{"compound": "Al3P2As", "space_group": "P3m1, trigonal", "system": "+4.5% shear strain between [1-100] and [11-20]", "method": "LDA", "mean distance to the nearest neighbour [Å]": 2.360, "shortest distance from P to its first shell of neighbours [Å]": 2.353, "longest distance from P to its first shell of neighbours [Å]": 2.388}